[rev-vdW-DF2] SiBr adsorbed on Si-terminated tetragonal MoSi2(112) (remark: this method missed its lab check; the surface itself rearranges): energy of formation from SiH₄(g), HBr(g) and H₂(g) = -1.17 eV
[r²SCAN+rVV10] polar orthorhombic (Pca21) ZrO₂ with La on 12.5% of the cation sites and Ta on 12.5% of the cation sites, zero external stress, one Zr₂₄La₄Ta₄O₆₄ SQS supercell, one domain, index 1 for the long axis and 3 for the polar axis, pointing along P relative to fluorite (remark: not checked against measurements; the polar phase is strongly distorted): elastic stiffness C44 = 61 GPa, elastic stiffness C55 = 15 GPa, elastic stiffness C66 = 62 GPa
[DFT-HSE06] substitutional nitrogen impurity (N_O) in amorphous In-Ga-Zn-O of composition In:Ga:Zn = 2:2:1, In–O bond distances of 2.04, 2.06 and 2.07 Å at this oxygen site before the defect is introduced (remark: a learned potential made the glass; not checked against measurements, and a related check on crystals missed; one site in one model): (1+/1-) defect level above the top of the valence band = 1.31 eV
[r²SCAN+rVV10] Si₀.₅Ge₀.₅(100)-(2×1) with one H per dimer atom, at an adsorbed HF amount of 2.4 nm⁻², 1.23 nm² supercell (remark: a rebuilt layer, which a real surface needn't reach; from a provisional projection; one random arrangement of the alloy): mean H-Ge ICOHP for added H bonded to 1 Ge = -5.95 eV, mean H-Ge bond order (ICOBI) for added H bonded to 1 Ge = 0.94
[DFT-HSE06] a-In-Ga-Zn-O (In:Ga:Zn = 3:2:1) containing an O_i defect, at a site where it rests at charge 0 as a peroxide ion, with O bonded to Ga at 1.89 Å, Ga at 2.06 Å, and O bonded to Ga at 2.08 Å, In at 2.15 Å, In at 2.34 Å, Fermi level at the conduction band minimum, against ½O2 (remark: a learned potential made the glass; not checked against measurements, and a related check on crystals missed; one site in one model): charged-state formation energy (q = 0) = 0.94 eV, charged-state formation energy (q = -2) = -0.36 eV
[r²SCAN on r²SCAN+rVV10 geometries] pristine (0001) facet of α-phase Al₂O₃, N atom (in C3H8N; bonded to 2 C, and to Al of the surface) of the adsorbed product of the step Hf(NEtMe)4 → Hf(NEtMe)3* + NEtMe*, at a coverage of 0.73/nm² (remark: the product may have lower forms): N Bader charge (ground state) = -1.48 e, Bader charge of N with the core hole (hole charge included) = -1.30 e, adsorbate Bader electron gain in the core-hole state (overstates charge transfer) = 0.14
[optB88-vdW//r²SCAN+rVV10] amorphous Si₃N₄ with surface densities of 4.3 NH₂ and 4.3 NH per nm², reaction N-H* + Ru(acac)3 → N-Ru(acac)2* + Hacac (Ru(acac)3 = tris(acetylacetonato)ruthenium) at a full inhibitor layer of acetic acid (bound by AcOH + NH2* → C2H3O2* + NH3; 4.3 per nm²), less one molecule per cell,, surface cell area 1.16 nm² (remark: not checked against measurements; from a constrained structure, not a true saddle; its edge-sharing tetrahedra may be unusually reactive; one patch of a glass that a learned potential made; the slab has a lower form): transition-state energy relative to the separated reactants = 1.13 eV, activation barrier from the adsorbed state = 2.68 eV, TS energy on the inhibited surface relative to that on the uninhibited surface, each at its best site = 0.98 eV
[DFT-HSE06] beta-Ga2O3 in C2/m, Si on Ga's site next to interstitial O, charge 0, spin 1/2, on the Ga site with 4 O at a mean 1.84 Å, about C1 symmetry, nucleus: O with 3 Ga at 1.81 to 1.94 Å, 4.43 Å from the atom with the most spin (remark: this charge is never the stable one): ¹⁷O HFC principal value A_ii (lowest in magnitude) = -8.21 MHz, ¹⁷O principal hyperfine coupling constant (middle by magnitude) = -8.29 MHz, principal component of A(¹⁷O) with the largest absolute value = -17.3 MHz, core spin-polarisation contribution to A_iso(¹⁷O) = 2.23 MHz
[DFT-HSE06] tetragonal Al₂Zn₂Ca in I4/mmm, tetragonal (remark: not checked against measurements): Fermi surface area (both spin channels included) = 26.2 Å⁻², ⟨v_F⟩ = 10.8 ×10⁵ m/s, N(E_F) = 0.304 states/(eV atom)
[PBE0-D3(BJ)] the gas-phase reaction ZrF4(NMe3) → ZrF4 + NMe3 (remark: not checked against measurements): bond dissociation energy at 298 K (as an enthalpy) = 101.9 kJ/mol, ΔS_rxn at 298 K and 1 bar = 161 J/(mol K)
[DFT-r2SCAN] diffusion of the Al vacancy along the coincidence interface of Al3Sc(111) with Ta-terminated WC-type TaN(0001), matched at 1:4 surface cells, rotated by 0°, TaN strained by -1.6% and -1.6% (remark: this method missed its lab check; an idealized interface): segregation energy referenced to the identical defect in bulk Al₃Sc (negative values favor segregation) = 0.27 eV
[rev-vdW-DF2] O on Se's site beside O on Se's site across the layer in free-standing monolayer 2H-WSe2: thermodynamically stable charge state with the Fermi level at mid-gap = 0.00 e
[ωB97M-V//ωB97X-D3(BJ)] gas-phase dissociation InPhCl2 → InCl2 + Ph (remark: not checked against measurements): bond dissociation energy at 0 K = 3.14 eV
[RPBE on rescaled r²SCAN geometries] an extra F atom in amorphous Ta36Si14N50, mean over cells, without zero-point energy (remark: not checked against measurements; a cell of the glass isn't fully settled; a learned potential made the glass): ΔE_sol per atom from F₂(g) at the lowest-energy site = -3.35 eV
[r²SCAN+rVV10] a free-standing (100) film of 6 cation layers cut from non-polar orthorhombic (Pbcn) ZrO2, indexed on a 5.0 × 5.6 × 5.2 Å cell, with 1 H2O taken up on each face per 29 Å² cell (remark: not checked against measurements; the Pbcn crystal isn't quite a minimum; sensitive to the arrangement of H; the k-mesh can miss a band edge): average ionization potential of the two surfaces = 6.92 eV, electron affinity averaged over both surfaces = 2.43 eV, calculated bandgap (counting any surface states) = 4.49 eV
[ωB97M-V/SMD//B3LYP-D4 with no outer waters] [WO₂(C₂H₃O₂)₂(OH)₂]²⁻(aq), distorted octahedral, singlet, ligand bound by 2 carboxyl O; ligand, in any protonation state: acetate: lowest Wiberg bond index (WBI) among the W–carboxyl O bonds = 0.26, maximum bond order (Wiberg) between W and a coordinated carboxyl O = 0.28, lowest Wiberg bond index (WBI) among the tungsten–oxo bonds = 1.57, greatest Wiberg BO of any W–oxo bond = 1.58, lowest Wiberg index between tungsten and a hydroxo ligand = 0.70, highest WBI among the W–OH bonds = 0.79
[B2GP-PLYP-D3(BJ)//ωB97X-D3(BJ)] gas-phase dissociative electron attachment e⁻ + BCl(OiPr) → BCl⁻ + OiPr (remark: not checked against measurements): thermodynamic threshold (T = 0 K) = 4.42 eV
[transition-state theory on rev-vdW-DF2//r²SCAN+rVV10] clean Ru(0001), reaction HfCp(NMe2)3 → C11H22HfN3* + H* (by C-H scission; HfCp(NMe2)3 = (cyclopentadienyl)tris(dimethylamido)hafnium) at a full inhibitor layer of HCOOH (bound by HCOOH → CHO2* + ½ H2; 7.6 per nm²), 1.57 nm² surface unit cell, gas-phase pressure of 10 Pa (remark: not checked against measurements; a product has no bond to the surface, and might desorb; an unconfirmed saddle; the inhibitors move aside, over an unknown barrier; with estimated vibrations): base-10 logarithm of the reverse rate coefficient in s⁻¹ at 250 °C = 12.8
[ωB97M-V//r²SCAN+rVV10] ZrCp(NMe2)3 adsorbed on bare rutile TiO2(110), coverage 0.87 per nm², reacted: split into ZrC9H17N2 (on O and Ti) and C2H6N (on Ti), 1 Zr-N bond opened (remark: not checked against measurements; depends on the slab's thickness; other products may be lower): reactive adsorption energy relative to the gas-phase molecule (negative = exothermic) = -4.70 eV
[harmonic transition-state theory on r²SCAN+rVV10//rev-vdW-DF2] BBr₂* → BBr* + Br* on Mo(110) (remark: the same calculation in rev-vdW-DF2 missed its lab check on barriers; no saddle, as the path falls straight to the products; a reactant or product has no intact minimum): log10 of the reverse rate constant in s⁻¹ at 300 °C, per site at unit coverages = 2.8
[r²SCAN+rVV10] the 180° domain wall on (21-30) in wurtzite CuI, an IDB* with a kink every 2½ cells, whose step moves those kinks (remark: not checked against measurements; a lower form on the path isn't counted): σ_DW = 10.7 mJ/m², domain-wall migration barrier per unit area = 39.7 mJ/m², electric field at which the barrier to whole-wall motion vanishes at 0 K = 26 MV/cm
[DFT-HSE06] Al,Si-codoped t-ZrO₂ (P42/nmc) with 12.5% Al and 6.25% Si on the cation sublattice and 3.12% of O sites vacant for charge compensation, fully relaxed, single Zr₂₆Al₄Si₂O₆₂ SQS (remark: not checked against measurements): short lattice constant of the pseudocubic cell = 5.004 angstrom, median of the three pseudocubic lattice parameters = 5.019 angstrom, pseudocubic long-axis length = 5.182 angstrom
[PBEsol on r²SCAN+rVV10 geometries] isolated slab with 6 metal-atom layers built from bulk P42/nmc Hf₀.₅Zr₀.₅O₂ in the (110) orientation, indices in the a, b, c = 3.6, 3.6, 5.2 Å setting, Hf/Zr alternating plane by plane, after adsorption of 2 HF per side per 26 Å² cell (remark: not checked against measurements; it may have no barrier to the lower form; only metastable): surface formation energy (mean of both faces, relative to the crystal and free HF at 0 K) = -0.97 J/m2, E_form from bulk monoclinic P21/c and free molecular HF at 0 K = -159.4 meV per cation, adsorption energy per HF relative to the bare film (negative if favorable) = -2.322 eV
[PBEsol on r²SCAN geometries] TiN(111)/a-HfO₂/TiN(111) (+5.2 O/nm²), model's 30 Ti atoms bonded to three N and three O in the electrode in a stack (remark: atoms' shifts narrowly missed their lab check; one small model of the interface; the stack has a lower, rebuilt form): mean initial-state Ti 2p binding energy shift relative to the electrode-interior average = 0.01 eV, lowest Ti 2p binding energy shift in the initial-state approximation, relative to the average binding energy in the electrode interior = -0.37 eV, max. initial-state Ti 2p BE shift vs. the mean BE inside the electrode = 0.24 eV